Computed values

Compound  Symmetry  Theory  Real part of the relative permittivity at 633 nm  ε″(633 nm)
Mg2Ag5In3  C2/m  r²SCAN  -19  24
Ba3Sb2O7  #139  r²SCAN  1.3  0.11
LaGa3Ge  #63  r²SCAN  -12  27
CaY2Te3  #71  r2SCAN+rVV10  0.91  2.0